Calculated properties

With r2SCAN on HSE06 geometries, we obtain for Fe on Ge's site in rutile GeO2 (P42/mnm) (charge -1, spin 5/2, about D2h symmetry) a sum of Fe atomic spin populations of 4.20 electrons, a sum of Ge atomic spin populations of 0.04 electrons and a sum of O atomic spin populations of 0.76 electrons.